Compound; Space group; Functional; Magnetic moment [μ_B/atom]
VCuSn4; P4/mcc; r2SCAN meta-GGA; 0.0
LaCu3Pd4O12; Im-3; r2SCAN meta-GGA; 0.2
Ba2GdInS5; Cmc21; r²SCAN+rVV10; 0.0
Zr5TiGa3; P6_3/mcm; r2SCAN meta-GGA; 0.0
YSc2; R-3m; r2SCAN meta-GGA; 0.0
Hf2Ti4In3; C2/m; r2SCAN meta-GGA; 0.0
Co3ZnGa2; P4/mmm; r2SCAN meta-GGA; 0.0
KTlCoI4; P2_1/m; r²SCAN+U+rVV10; 0.0